Relaxed structures from a DFT study of interstitial O at the threading mixed (a+c) dislocation in GaN (P63mc)

They can include metastable forms and reference structures, such as a clean host or a free molecule. Learned potentials proposed many of the starting structures, and made any amorphous part.

The defect in the dipole's cell (Ga336N336O, charge +2), relaxed in r2SCAN:
673
Lattice="19.2073 -19.3712 2.4399 18.9034 19.3712 -3.2153 0 0 10.3674" pbc="T T T"
N 16.952 12 -1.872
N 21.712 9.215 -1.771
N 20.169 11.985 -1.759
N 23.339 11.991 -1.789
N 15.469 14.851 -1.823
N 18.725 14.769 -1.665
Ga 13.679 10.157 -1.556
N 21.922 14.759 -1.639
N 17.451 17.569 -1.454
Ga 28.026 7.49 -1.449
Ga 26.447 10.172 -1.352
N 20.631 17.532 -1.438
Ga 16.893 10.118 -1.279
Ga 15.338 12.945 -1.327
Ga 24.908 7.427 -1.178
Ga 23.299 10.158 -1.171
Ga 24.938 12.916 -1.18
Ga 26.573 4.716 -1.082
Ga 18.544 7.352 -1.141
Ga 21.753 7.391 -1.078
Ga 20.115 10.133 -1.148
Ga 18.576 12.896 -1.132
Ga 21.777 12.904 -1.089
Ga 17.158 15.694 -1.009
Ga 20.321 4.616 -0.91
Ga 23.486 4.653 -0.927
Ga 20.364 15.667 -0.942
Ga 28.414 2.082 -0.794
Ga 25.371 1.912 -0.679
Ga 19.095 18.448 -0.72
Ga 35.436 0.974 -0.637
Ga 32.402 1.303 -0.627
Ga 19.121 1.824 -0.625
Ga 22.261 1.867 -0.628
Ga 30.306 -0.566 -0.486
Ga 27.324 -0.825 -0.355
Ga 24.196 -0.898 -0.329
N 7.087 4.641 -0.285
N 32.637 4.849 -0.338
Ga 12.846 0.536 -0.13
Ga 34.234 3.819 -0.096
N 10.358 4.576 -0.115
N 8.867 7.397 -0.068
Ga 26.2 -3.65 0.014
Ga 9.883 0.839 0.029
Ga 3.588 0.914 0.046
Ga 6.74 0.908 0.036
N 31.32 -4.396 0.122
N 10.526 10.21 0.093
Ga 29.477 -3.6 0.233
N 12.122 7.325 0.216
Ga 16.791 -3.796 0.315
Ga 5.457 3.693 0.259
Ga 8.661 3.662 0.328
N 13.721 4.407 0.402
N 29.532 4.871 0.416
Ga 7.217 6.467 0.449
N 13.724 10.181 0.417
N 27.995 7.482 0.492
Ga 11.93 3.572 0.556
Ga 10.432 6.411 0.636
N 15.33 7.285 0.588
N 26.408 10.184 0.592
N 15.374 12.973 0.642
Ga 31.276 -6.308 0.725
N 12.202 -4.766 0.73
Ga 31.163 4.004 0.661
N 16.917 10.126 0.687
Ga 15.399 -6.577 0.838
N 18.565 7.333 0.822
N 24.898 7.416 0.767
N 20.116 10.135 0.81
N 23.281 10.164 0.779
N 18.573 12.918 0.828
N 24.894 12.944 0.769
N 10.643 -7.431 0.896
N 17.125 4.505 0.925
N 26.595 4.688 0.856
N 21.762 7.375 0.876
Ga 12.084 9.201 0.862
N 21.751 12.926 0.864
N 33.464 -1.65 0.978
N 20.357 4.583 1.05
N 23.518 4.623 1.025
Ga 13.675 6.286 1.015
Ga 29.623 6.653 1.005
N 17.134 15.728 0.952
N 20.324 15.703 1.014
Ga 13.848 -9.249 1.09
N 28.638 2.037 1.123
Ga 28.019 9.293 1.099
Ga 13.701 12.046 1.068
N 7.55 -7.388 1.244
Ga 13.845 -4.05 1.188
Ga 33.113 -3.545 1.225
Ga 15.279 9.171 1.186
N 19.041 18.491 1.233
Ga 12.276 -6.573 1.343
N 9.223 -4.667 1.27
N 35.375 1.023 1.321
N 32.256 1.332 1.279
N 16.005 1.636 1.348
N 19.159 1.781 1.334
N 22.318 1.836 1.327
N 25.471 1.881 1.272
Ga 16.937 11.979 1.345
N 30.289 -0.507 1.408
Ga 16.952 6.399 1.403
Ga 26.505 6.542 1.351
Ga 18.511 9.199 1.403
Ga 24.879 9.252 1.359
Ga 23.341 11.991 1.445
Ga 15.462 14.792 1.386
Ga 10.692 -9.222 1.525
N 6.158 -4.611 1.496
Ga 28.206 3.875 1.48
Ga 23.368 6.483 1.533
Ga 21.716 9.226 1.46
Ga 20.16 11.975 1.468
N 11.197 -1.985 1.562
N 24.236 -0.925 1.625
N 27.36 -0.849 1.589
Ga 15.598 3.509 1.582
Ga 20.187 6.452 1.552
Ga 18.71 14.741 1.557
Ga 21.906 14.743 1.591
N 8.056 -1.852 1.681
N 14.758 -1.372 1.699
N 17.9 -1.058 1.719
N 21.078 -0.965 1.658
Ga 35.154 -0.859 1.729
Ga 18.802 3.653 1.744
Ga 25.122 3.741 1.702
Ga 9.162 -6.5 1.789
N 4.896 -1.836 1.755
N 12.829 0.567 1.799
Ga 21.985 3.701 1.774
N 34.17 3.86 1.825
Ga 17.438 17.529 1.77
Ga 20.608 17.508 1.789
Ga 10.828 -3.821 1.852
N 23.032 -3.713 1.938
Ga 32.112 -0.567 1.854
N 19.875 -3.75 2.016
N 26.238 -3.673 1.974
N 3.601 0.939 2.001
N 6.761 0.937 1.99
N 9.898 0.881 1.98
Ga 23.941 0.946 2.046
Ga 27.122 1.032 1.965
Ga 30.351 1.513 1.993
N 23.082 -14.724 2.118
Ga 7.765 -3.709 2.135
Ga 17.66 0.829 2.1
Ga 20.789 0.909 2.076
Ga 33.878 2.011 2.113
N 19.922 -14.715 2.186
N 24.835 -11.969 2.247
N 21.627 -6.487 2.184
N 24.819 -6.461 2.164
N 29.495 -3.554 2.164
Ga 14.65 0.574 2.245
N 5.477 3.718 2.216
N 21.641 -11.978 2.266
N 23.275 -9.225 2.255
N 26.491 -9.199 2.314
N 28.058 -6.401 2.314
N 16.771 -3.882 2.252
Ga 4.632 -3.695 2.252
Ga 29.012 -1.675 2.309
N 8.691 3.698 2.29
N 16.823 -14.634 2.379
N 18.492 -11.957 2.431
N 20.102 -9.242 2.357
N 18.478 -6.535 2.371
Ga 19.548 -1.885 2.435
Ga 22.704 -1.844 2.377
Ga 25.861 -1.796 2.366
Ga 12.872 -1.397 2.403
Ga 9.704 -1.003 2.384
Ga 6.523 -0.933 2.448
N 7.238 6.488 2.409
Ga 19.652 -18.457 2.519
Ga 16.387 -2.036 2.529
Ga 3.354 -0.927 2.484
N 11.965 3.597 2.514
N 31.092 3.695 2.52
N 16.947 -9.246 2.622
N 10.468 6.431 2.603
Ga 21.498 -15.684 2.72
N 31.344 -6.291 2.702
Ga 21.488 -4.624 2.684
Ga 24.661 -4.589 2.657
Ga 11.564 1.699 2.712
Ga 2.062 1.846 2.73
Ga 5.222 1.849 2.707
Ga 8.389 1.817 2.722
Ga 18.376 -15.668 2.835
Ga 23.234 -12.907 2.848
N 15.35 -11.912 2.757
Ga 23.238 -7.373 2.838
N 15.343 -6.556 2.776
Ga 27.916 -4.504 2.779
N 12.12 9.199 2.835
Ga 20.079 -12.911 2.939
Ga 21.704 -10.151 2.934
Ga 24.878 -10.128 2.906
Ga 20.092 -7.405 2.948
Ga 26.44 -7.333 2.892
Ga 18.388 -4.68 2.856
Ga 7.109 4.613 2.938
Ga 32.677 4.672 2.856
N 29.581 6.501 2.941
Ga 28.087 -10.116 3.031
N 13.793 -9.231 3.029
N 13.726 -3.779 3.008
N 13.737 6.298 2.993
N 27.982 9.227 3.039
N 13.719 12.068 3.041
Ga 18.564 -10.149 3.119
Ga 29.676 -7.278 3.133
Ga 10.364 4.53 3.098
Ga 8.855 7.377 3.149
Ga 16.96 -12.856 3.18
Ga 16.973 -7.428 3.238
N 33.12 -3.52 3.188
N 15.309 9.173 3.158
N 12.213 -11.886 3.254
N 12.214 -6.525 3.283
Ga 15.318 -4.716 3.331
N 26.464 6.486 3.294
N 24.858 9.227 3.305
Ga 10.491 10.188 3.306
N 16.953 11.999 3.313
Ga 31.383 -4.443 3.359
N 28.16 3.778 3.427
N 16.98 6.381 3.369
Ga 12.082 7.295 3.426
N 18.525 9.197 3.365
N 21.713 9.215 3.414
N 20.169 11.986 3.425
N 23.339 11.991 3.395
N 15.477 14.848 3.36
Ga 15.427 -10.119 3.459
N 10.639 -9.203 3.465
N 15.538 3.52 3.52
N 20.183 6.429 3.509
N 23.346 6.449 3.484
N 18.724 14.773 3.52
N 21.921 14.76 3.545
Ga 13.858 -12.761 3.645
N 25.087 3.688 3.649
Ga 13.756 4.415 3.637
Ga 29.809 4.697 3.628
Ga 13.68 10.158 3.628
Ga 13.843 -7.431 3.681
N 9.104 -6.464 3.732
N 35.104 -0.822 3.682
N 18.767 3.622 3.702
N 21.95 3.659 3.728
Ga 28.061 7.437 3.731
N 20.627 17.535 3.746
N 17.442 17.583 3.732
N 10.733 -3.74 3.787
N 32.098 -0.548 3.796
Ga 15.296 7.288 3.799
Ga 26.457 10.157 3.832
Ga 12.274 -10.084 3.898
N 27.055 0.972 3.922
N 30.235 1.315 3.923
Ga 16.895 10.117 3.905
Ga 15.34 12.941 3.859
Ga 12.35 -4.721 3.976
N 17.614 0.787 4.049
N 20.741 0.859 4.029
N 23.887 0.894 3.998
Ga 18.547 7.351 4.043
Ga 24.919 7.424 4.005
Ga 20.116 10.133 4.036
Ga 23.303 10.157 4.013
Ga 24.941 12.911 4.004
Ga 10.71 -7.406 4.143
N 7.698 -3.661 4.081
N 33.831 2.083 4.07
Ga 17.079 4.555 4.139
Ga 26.63 4.724 4.095
Ga 21.758 7.389 4.105
Ga 18.576 12.898 4.051
Ga 21.777 12.904 4.095
N 4.578 -3.655 4.203
Ga 33.47 -1.738 4.177
N 14.613 0.546 4.177
Ga 17.158 15.701 4.176
Ga 20.365 15.669 4.242
N 22.658 -1.895 4.332
N 25.823 -1.85 4.323
N 28.949 -1.77 4.271
N 12.82 -1.327 4.339
N 9.643 -0.952 4.343
Ga 20.33 4.615 4.274
Ga 23.508 4.651 4.256
N 19.499 -1.941 4.389
N 3.295 -0.885 4.438
N 6.461 -0.886 4.403
Ga 28.544 2.079 4.369
N 19.641 -18.424 4.476
Ga 7.575 -7.382 4.489
Ga 9.253 -4.688 4.515
N 16.385 -2.116 4.48
Ga 35.334 0.967 4.532
Ga 32.147 1.309 4.483
Ga 25.428 1.913 4.485
Ga 19.092 18.45 4.466
N 21.44 -4.665 4.636
N 24.638 -4.623 4.617
Ga 30.32 -0.565 4.573
Ga 15.98 1.711 4.57
Ga 19.128 1.824 4.558
Ga 22.28 1.868 4.552
N 21.505 -15.663 4.673
Ga 6.152 -4.623 4.732
N 27.914 -4.557 4.749
N 11.499 1.784 4.67
N 1.997 1.886 4.683
N 5.169 1.889 4.662
N 8.345 1.866 4.678
N 18.358 -15.644 4.783
N 23.238 -12.892 4.802
N 23.218 -7.389 4.792
N 18.31 -4.741 4.801
Ga 11.145 -2.071 4.796
Ga 27.342 -0.813 4.822
N 32.582 4.76 4.813
N 20.063 -12.901 4.888
N 21.686 -10.151 4.885
N 24.883 -10.124 4.863
N 20.045 -7.429 4.895
N 26.446 -7.347 4.855
Ga 8.025 -1.884 4.908
Ga 14.729 -1.287 4.937
Ga 17.876 -0.997 4.941
Ga 21.047 -0.928 4.885
Ga 24.203 -0.892 4.855
N 7.085 4.641 4.899
N 28.113 -10.112 4.996
Ga 4.869 -1.857 4.984
Ga 34.208 3.809 5.02
N 16.918 -12.856 5.12
N 18.521 -10.158 5.063
N 29.718 -7.286 5.107
Ga 12.847 0.537 5.053
N 10.358 4.575 5.069
N 8.866 7.396 5.116
Ga 18.119 -17.505 5.241
N 16.9 -7.469 5.181
Ga 19.857 -3.711 5.249
Ga 23.003 -3.682 5.165
Ga 26.203 -3.643 5.193
Ga 9.882 0.84 5.212
Ga 3.574 0.915 5.229
Ga 6.735 0.909 5.219
Ga 23.12 -14.751 5.348
N 15.198 -4.812 5.269
N 31.326 -4.388 5.306
N 10.527 10.208 5.277
Ga 19.975 -14.752 5.422
N 15.361 -10.161 5.4
Ga 21.623 -6.462 5.416
Ga 24.798 -6.438 5.39
Ga 29.475 -3.585 5.405
Ga 5.453 3.693 5.442
N 12.122 7.325 5.4
Ga 21.672 -11.988 5.499
Ga 24.846 -11.979 5.473
Ga 23.279 -9.217 5.486
Ga 26.475 -9.198 5.536
Ga 28.017 -6.394 5.532
Ga 16.789 -3.798 5.5
Ga 8.659 3.662 5.511
Ga 16.89 -14.695 5.622
N 13.775 -12.849 5.573
Ga 20.126 -9.234 5.594
N 13.765 -7.479 5.62
Ga 18.496 -6.507 5.613
N 13.722 4.407 5.586
Ga 7.216 6.467 5.633
N 13.724 10.183 5.6
Ga 18.541 -11.978 5.67
Ga 11.93 3.572 5.739
N 29.79 4.626 5.68
N 28.039 7.408 5.667
N 12.207 -10.141 5.836
Ga 10.432 6.41 5.82
N 15.33 7.286 5.772
N 26.428 10.157 5.776
N 15.368 12.987 5.828
Ga 16.991 -9.26 5.866
Ga 31.275 -6.308 5.906
N 12.201 -4.772 5.914
Ga 31.414 3.712 5.947
N 16.916 10.13 5.871
Ga 15.418 -11.966 6.013
Ga 15.398 -6.582 6.022
N 26.644 4.671 6.039
N 18.567 7.334 6.006
N 24.917 7.403 5.953
Ga 12.084 9.201 6.046
N 20.119 10.134 5.993
N 23.289 10.158 5.963
N 18.573 12.919 6.011
N 21.753 12.923 6.048
N 24.902 12.933 5.952
N 10.644 -7.442 6.082
N 17.126 4.505 6.109
Ga 29.674 6.529 6.113
N 21.768 7.373 6.06
N 17.131 15.732 6.135
N 33.48 -1.65 6.16
N 20.362 4.583 6.233
N 23.533 4.621 6.207
Ga 13.676 6.287 6.199
N 20.324 15.7 6.197
Ga 13.849 -9.262 6.271
N 28.554 1.962 6.324
Ga 28.04 9.244 6.267
Ga 13.7 12.047 6.253
N 7.553 -7.397 6.431
Ga 13.843 -4.057 6.373
Ga 33.108 -3.581 6.387
N 25.453 1.871 6.443
N 31.951 1.863 6.387
Ga 15.28 9.172 6.37
N 19.045 18.491 6.419
Ga 12.295 -11.921 6.495
Ga 12.276 -6.58 6.528
N 9.223 -4.67 6.454
N 30.338 -0.637 6.529
N 35.295 1.045 6.499
N 16.004 1.636 6.531
N 19.157 1.781 6.517
N 22.312 1.835 6.508
Ga 26.524 6.522 6.536
Ga 24.888 9.243 6.541
Ga 16.934 11.985 6.529
Ga 28.236 3.811 6.638
Ga 16.953 6.399 6.586
Ga 18.511 9.201 6.587
Ga 21.72 9.225 6.643
Ga 23.344 11.987 6.628
Ga 15.45 14.812 6.574
Ga 10.698 -9.237 6.71
N 6.159 -4.614 6.68
N 11.197 -1.988 6.746
Ga 20.19 6.452 6.735
Ga 23.376 6.48 6.715
Ga 20.16 11.975 6.651
Ga 18.708 14.74 6.741
N 21.078 -0.966 6.842
N 24.239 -0.926 6.812
N 27.37 -0.863 6.782
Ga 15.598 3.509 6.764
Ga 21.907 14.74 6.774
N 8.056 -1.854 6.865
N 4.895 -1.837 6.939
N 14.757 -1.372 6.883
N 17.9 -1.059 6.903
Ga 35.15 -0.847 6.921
Ga 18.803 3.653 6.926
Ga 25.137 3.733 6.873
Ga 9.164 -6.505 6.973
Ga 10.828 -3.824 7.035
N 12.829 0.567 6.983
Ga 30.16 1.21 7.01
Ga 21.99 3.701 6.955
N 34.14 3.907 6.991
Ga 17.443 17.525 6.956
Ga 20.611 17.504 6.974
N 23.032 -3.715 7.121
Ga 32.063 -0.864 7.106
N 18.041 -17.461 7.196
N 19.874 -3.751 7.2
N 26.237 -3.683 7.155
N 3.592 0.939 7.184
N 6.758 0.936 7.173
N 9.897 0.88 7.163
Ga 23.924 0.945 7.227
Ga 27.051 1.006 7.17
N 23.077 -14.726 7.302
N 24.818 -6.465 7.347
Ga 7.766 -3.711 7.319
N 29.489 -3.568 7.343
Ga 17.659 0.828 7.284
Ga 20.784 0.909 7.259
Ga 33.835 2.059 7.291
N 19.914 -14.72 7.371
N 21.637 -11.98 7.45
N 24.833 -11.971 7.43
N 23.273 -9.227 7.439
N 21.625 -6.489 7.367
N 16.77 -3.885 7.437
Ga 4.633 -3.696 7.436
Ga 14.649 0.574 7.428
N 5.474 3.717 7.399
N 20.099 -9.245 7.541
N 26.49 -9.202 7.497
N 28.057 -6.409 7.497
Ga 25.855 -1.811 7.549
Ga 28.984 -1.718 7.528
N 8.69 3.698 7.473
N 16.817 -14.645 7.564
N 18.486 -11.963 7.615
N 18.475 -6.538 7.555
Ga 19.547 -1.886 7.619
Ga 22.703 -1.847 7.561
Ga 12.872 -1.398 7.586
Ga 9.704 -1.004 7.567
Ga 6.523 -0.933 7.632
N 7.237 6.487 7.592
Ga 19.615 -18.457 7.7
Ga 16.386 -2.037 7.713
Ga 3.353 -0.927 7.668
N 11.964 3.596 7.698
N 16.94 -9.255 7.807
Ga 24.658 -4.594 7.842
N 10.467 6.43 7.786
Ga 21.491 -15.685 7.902
N 31.344 -6.291 7.883
Ga 21.487 -4.625 7.868
Ga 11.563 1.699 7.896
Ga 2.053 1.846 7.911
Ga 5.219 1.849 7.89
Ga 8.388 1.816 7.905
Ga 18.364 -15.676 8.014
Ga 23.232 -12.909 8.032
N 15.343 -11.938 7.953
Ga 23.236 -7.375 8.022
N 15.34 -6.562 7.961
Ga 18.387 -4.682 8.04
Ga 27.91 -4.519 7.965
N 12.12 9.198 8.018
Ga 20.075 -12.915 8.122
Ga 21.702 -10.153 8.118
Ga 24.877 -10.13 8.09
Ga 20.09 -7.407 8.132
Ga 26.438 -7.337 8.076
Ga 7.107 4.613 8.121
Ga 32.846 4.828 8.11
N 29.545 6.576 8.052
Ga 28.086 -10.118 8.214
N 13.787 -9.244 8.21
N 13.725 -3.784 8.191
N 13.736 6.298 8.177
N 27.971 9.252 8.21
N 13.718 12.066 8.225
Ga 18.56 -10.153 8.302
Ga 29.675 -7.281 8.318
N 31.027 3.727 8.342
Ga 10.364 4.53 8.281
Ga 8.855 7.376 8.333
N 15.309 9.173 8.341
Ga 16.958 -12.867 8.364
N 12.22 -11.907 8.43
Ga 16.97 -7.434 8.421
N 33.094 -3.479 8.36
N 12.213 -6.532 8.467
Ga 15.316 -4.72 8.515
N 26.461 6.483 8.484
N 18.524 9.198 8.548
N 24.856 9.228 8.488
Ga 10.491 10.187 8.489
Ga 15.418 -10.135 8.637
N 10.646 -9.22 8.65
Ga 31.379 -4.451 8.552
N 28.095 3.739 8.575
N 16.978 6.381 8.552
Ga 12.082 7.295 8.61
N 15.535 3.52 8.703
N 20.179 6.429 8.692
N 23.34 6.449 8.666
Ga 13.838 -12.829 8.768
N 25.051 3.678 8.823
Ga 13.754 4.415 8.82
Ga 13.841 -7.441 8.863
N 9.106 -6.472 8.915
N 35.112 -0.805 8.869
O 29.842 1.061 8.889
N 18.76 3.622 8.885
N 21.935 3.657 8.909
Ga 29.517 4.92 8.91
N 10.732 -3.744 8.97
N 32.068 -0.463 8.97
Ga 15.295 7.288 8.982
Ga 12.275 -10.11 9.083
N 26.965 0.953 9.124
Ga 12.349 -4.727 9.159
N 17.609 0.787 9.232
N 20.728 0.857 9.211
N 23.853 0.885 9.181
N 33.998 2.119 9.226
N 31.209 2.869 9.237
Ga 10.71 -7.419 9.325
N 7.699 -3.665 9.264
Ga 17.075 4.555 9.322
N 4.58 -3.66 9.387
Ga 33.479 -1.69 9.409
N 14.611 0.546 9.361
N 22.653 -1.901 9.515
N 25.814 -1.866 9.503
N 28.962 -1.776 9.476
N 12.82 -1.329 9.522
N 9.644 -0.954 9.526
N 19.497 -1.942 9.573
N 3.299 -0.887 9.622
N 6.463 -0.888 9.587
N 19.616 -18.42 9.656
Ga 7.583 -7.399 9.668
Ga 9.254 -4.695 9.697
N 16.385 -2.115 9.663
N 21.438 -4.668 9.819
N 24.635 -4.629 9.801
Ga 15.977 1.711 9.754
N 5.177 1.889 9.844
N 21.498 -15.663 9.855
Ga 6.155 -4.631 9.915
N 27.911 -4.562 9.934
N 11.499 1.784 9.853
N 2.019 1.888 9.863
N 8.348 1.865 9.861
N 18.345 -15.641 9.964
N 23.236 -12.893 9.986
N 24.882 -10.125 10.047
N 23.217 -7.391 9.976
N 26.445 -7.35 10.039
N 18.311 -4.74 9.984
Ga 11.146 -2.074 9.979
N 20.058 -12.901 10.071
N 21.685 -10.152 10.068
N 20.044 -7.429 10.079
Ga 8.027 -1.887 10.092
Ga 14.729 -1.287 10.12
Ga 17.875 -0.996 10.124
Ga 21.045 -0.929 10.068
N 18.52 -10.155 10.246
N 28.112 -10.113 10.18
Ga 4.872 -1.861 10.167
N 16.913 -12.847 10.307
N 29.718 -7.289 10.291
Ga 23.002 -3.685 10.349
Ga 18.098 -17.499 10.421
N 16.901 -7.464 10.363
Ga 19.857 -3.711 10.433
Ga 23.118 -14.752 10.532
N 15.199 -4.808 10.453
Ga 19.973 -14.751 10.607
N 15.358 -10.142 10.578
Ga 21.623 -6.463 10.6
Ga 24.797 -6.441 10.574
N 13.745 -12.807 10.722
Ga 21.67 -11.989 10.683
Ga 24.845 -11.98 10.657
Ga 23.279 -9.218 10.669
Ga 26.475 -9.2 10.72
Ga 28.016 -6.397 10.718
Ga 16.901 -14.684 10.809
Ga 20.127 -9.233 10.778
N 13.765 -7.471 10.803
Ga 18.498 -6.505 10.796
Ga 18.543 -11.973 10.856
N 12.206 -10.125 11.023
Ga 16.994 -9.251 11.048
Ga 15.422 -11.931 11.185
Ga 12.268 -11.895 11.688
N 18.104 -17.45 12.368
